Q: What does ωB97M-V/C-PCM//B3LYP-D4 give for the solution-phase reaction CH₃C(O)OOH + Si(SiH₃)(OSiH₃)₃ → CH₃COOH + Si(OSiH₃)₄ (solvent: water) (undissociated species, c = 1 mol/L, pure H2O as implicit solvent only) (remark: checked against only a few measurements)?
A: The Gibbs energy of reaction at 25 °C is -549.7 kJ/mol.

Q: What does ωB97M-V/SMD//B3LYP-D4 give for the conversion of HF + V(O)(OH)₂(OV(O)(OH)₂) to V(O)F(OH)₂ + V(O)(OH)₃ in water (undissociated species, c = 1 mol/L, pure H2O as implicit solvent only) (remark: checked against only a few measurements; the continuum hydrates HF too weakly)?
A: The Gibbs energy of reaction at 25 °C is -22.8 kJ/mol and the electronic energy of reaction is -16.4 kJ/mol.

Q: What does LC-ωPBE-D3(BJ)/SMD//B3LYP-D4 give for the solution-phase reaction NH₂OH + Si(OH)₃(OSiF₃) → SiF₃(ONH₂) + Si(OH)₄ (solvent: water) (undissociated species, c = 1 mol/L, pure H2O as implicit solvent only) (remark: checked against only a few measurements)?
A: The Gibbs energy of reaction at 25 °C is 21.9 kJ/mol.

Task: estimate the r²SCAN-D4/SMD//B3LYP-D4 result for the aqueous reaction HF + Si(OH)3(OAl(OH)2(H2O)) → SiF(OH)3 + Al(OH)3(H2O) (undissociated molecules at 1 mol/L in pure water, no explicit solvent) (remark: checked against only a few measurements; the continuum hydrates HF too weakly).
Answer: Gibbs energy of reaction at 25 °C -18.6 kJ/mol

Q: What does LC-ωPBE-D3(BJ)/SMD//B3LYP-D4 give for the reaction H₂O + [BF₃(OH)]⁻ = HF + [BF₂(OH)₂]⁻ (aqueous, as written) (undissociated species, c = 1 mol/L, pure H2O as implicit solvent only) (remark: ωB97M-V favors borates' fluorination far too much, to judge by measurements; the continuum hydrates HF too weakly)?
A: The Gibbs energy of reaction at 25 °C is 50.6 kJ/mol.

Q: What does PBE0-D3(BJ)/SMD//B3LYP-D4 give for the conversion of HCl + Si(OH)₃(OSiF(OH)₂) to SiFCl(OH)₂ + Si(OH)₄ in water (undissociated species, c = 1 mol/L, pure H2O as implicit solvent only) (remark: checked against only a few measurements)?
A: The Gibbs energy of reaction at 25 °C is 14.2 kJ/mol.

Task: estimate the LC-ωPBE-D3(BJ)/SMD//B3LYP-D4 result for the forward reaction of the aqueous equilibrium Si(CH₃)₃(NHSi(NH₂)₃) + HF ⇌ Si(CH₃)₃(NH₂) + SiF(NH₂)₃ (undissociated species, c = 1 mol/L, pure H2O as implicit solvent only) (remark: checked against only a few measurements; the continuum hydrates HF too weakly).
Answer: Gibbs energy of reaction at 25 °C -83.0 kJ/mol

Task: estimate the ωB97M-V/SMD//B3LYP-D4 result for the solution-phase reaction HCl + Si(OH)(OSiH₃)₃ → H₂O + SiCl(OSiH₃)₃ (solvent: water) (undissociated species, c = 1 mol/L, pure H2O as implicit solvent only) (remark: checked against only a few measurements).
Answer: Gibbs energy of reaction at 25 °C 9.4 kJ/mol and electronic energy of reaction -0.1 kJ/mol

Task: estimate the r²SCAN-D4/SMD//B3LYP-D4 result for the solution-phase reaction HF + GeH(OH)(GeH₃)₂ → GeH₄ + GeHF(OH)(GeH₃) (solvent: water) (undissociated species, c = 1 mol/L, pure H2O as implicit solvent only) (remark: checked against only a few measurements; the continuum hydrates HF too weakly).
Answer: Gibbs energy of reaction at 25 °C -49.3 kJ/mol

Q: What does r²SCAN-D4/SMD//B3LYP-D4 give for the solution-phase reaction HCl + Ge(OH)₃(SGeH₃) → GeCl(OH)₃ + SH(GeH₃) (solvent: water) (undissociated species, c = 1 mol/L, pure H2O as implicit solvent only) (remark: checked against only a few measurements)?
A: The Gibbs energy of reaction at 25 °C is -24.9 kJ/mol.

Q: What does PBE0-D3(BJ)/SMD//B3LYP-D4 give for the solution-phase reaction HF + Ge(OH)₂(OGeH₃)₂ → GeH₃(OH) + GeF(OH)₂(OGeH₃) (solvent: water) (undissociated species, c = 1 mol/L, pure H2O as implicit solvent only) (remark: checked against only a few measurements; the continuum hydrates HF too weakly)?
A: The Gibbs energy of reaction at 25 °C is -23.2 kJ/mol.

Q: What does ωB97M-V/C-PCM//B3LYP-D4 give for the aqueous reaction Si(OH)2(OSiH3)(CH2CH3) + HF → SiF(OH)2(CH2CH3) + SiH3(OH) (undissociated molecules at 1 mol/L in pure water, no explicit solvent) (remark: checked against only a few measurements)?
A: The Gibbs energy of reaction at 25 °C is -28.5 kJ/mol.

Task: estimate the r²SCAN-D4/SMD//B3LYP-D4 result for the solution-phase reaction CH₃C(O)OOH + SiH(GeH₃)₂(SiH₃) → CH₃COOH + SiH(GeH₃)₂(OSiH₃) (solvent: water) (undissociated species, c = 1 mol/L, pure H2O as implicit solvent only) (remark: checked against only a few measurements).
Answer: Gibbs energy of reaction at 25 °C -461.9 kJ/mol

Task: estimate the LC-ωPBE-D3(BJ)/SMD//B3LYP-D4 result for the solution-phase reaction H₂O₂ + GeF(SiH₃)₃ → H₂O + GeF(SiH₃)₂(OSiH₃) (solvent: water) (undissociated species, c = 1 mol/L, pure H2O as implicit solvent only) (remark: checked against only a few measurements).
Answer: Gibbs energy of reaction at 25 °C -431.5 kJ/mol

Q: What does LC-ωPBE-D3(BJ)/SMD//B3LYP-D4 give for the aqueous reaction H2O + SiH(OH)(PH2)(SiH3) → Si(OH)2(PH2)(SiH3) + H2 (undissociated molecules at 1 mol/L in pure water, no explicit solvent) (remark: checked against only a few measurements)?
A: The Gibbs energy of reaction at 25 °C is -75.1 kJ/mol.

Task: estimate the PBE0-D3(BJ)/SMD//B3LYP-D4 result for the aqueous reaction CH3C(O)OOH + GeH2(OH)(SiH3) → CH3COOH + GeH2(OH)(OSiH3) (undissociated molecules at 1 mol/L in pure water, no explicit solvent) (remark: checked against only a few measurements).
Answer: Gibbs energy of reaction at 25 °C -430.9 kJ/mol

Task: estimate the LC-ωPBE-D3(BJ)/SMD//B3LYP-D4 result for the solution-phase reaction NH₂OH + Si(OH)₄ → Si(OH)₃(ONH₂) + H₂O (solvent: water) (undissociated species, c = 1 mol/L, pure H2O as implicit solvent only) (remark: checked against only a few measurements).
Answer: Gibbs energy of reaction at 25 °C 15.7 kJ/mol

Q: What does LC-ωPBE-D3(BJ)/SMD//B3LYP-D4 give for the solution-phase reaction HF + GeHF₃ → GeF₄ + H₂ (solvent: water) (undissociated species, c = 1 mol/L, pure H2O as implicit solvent only) (remark: checked against only a few measurements; the continuum hydrates HF too weakly)?
A: The Gibbs energy of reaction at 25 °C is 16.3 kJ/mol.

Q: What does r²SCAN-D4/SMD//B3LYP-D4 give for the aqueous reaction HBr + GaCl2(SbH2)(H2O) → GaBrCl2(H2O) + SbH3 (undissociated molecules at 1 mol/L in pure water, no explicit solvent) (remark: checked against only a few measurements)?
A: The Gibbs energy of reaction at 25 °C is -54.5 kJ/mol.

Q: What does r²SCAN-D4/SMD//B3LYP-D4 give for W(O)₂(OH)(OW(O)₂(OH)) + H₂O → 2 W(O)₂(OH)₂ in water (undissociated species, c = 1 mol/L, pure H2O as implicit solvent only) (remark: checked against only a few measurements)?
A: The Gibbs energy of reaction at 25 °C is 1.2 kJ/mol.

Task: estimate the LC-ωPBE-D3(BJ)/SMD//B3LYP-D4 result for the transformation of H₂SO₄ + SiF₂(OH)(OSiH₃) into SiF₂(OH)(OS(O)₂(OH)) + SiH₃(OH) with H2O as the solvent (undissociated species, c = 1 mol/L, pure H2O as implicit solvent only) (remark: checked against only a few measurements).
Answer: Gibbs energy of reaction at 25 °C 40.2 kJ/mol

Q: What does r²SCAN-D4/SMD//B3LYP-D4 give for the aqueous reaction H9FN6Si4 (SMILES F[Si]12N[SiH]3N[SiH](N[SiH](N3)N1)N2) + H2O → H11FN6OSi4 (SMILES N[SiH]1N[SiH]2N[SiH](N1)N[Si](O)(F)N2) (undissociated species, c = 1 mol/L, pure H2O as implicit solvent only) (remark: checked against only a few measurements)?
A: The Gibbs energy of reaction at 25 °C is -98.9 kJ/mol.

Task: estimate the LC-ωPBE-D3(BJ)/SMD//B3LYP-D4 result for the aqueous reaction H2O + Si(OH)3(OHf(OH)3) → Si(OH)4 + Hf(OH)4 (undissociated molecules at 1 mol/L in pure water, no explicit solvent) (remark: checked against only a few measurements).
Answer: Gibbs energy of reaction at 25 °C 17.0 kJ/mol

Q: What does ωB97M-V/C-PCM//B3LYP-D4 give for the solution-phase reaction CH₃C(O)OOH + Si(OH)₃(SnH₃) → CH₃COOH + Si(OH)₃(OSnH₃) (solvent: water) (undissociated species, c = 1 mol/L, pure H2O as implicit solvent only) (remark: checked against only a few measurements)?
A: The Gibbs energy of reaction at 25 °C is -463.7 kJ/mol.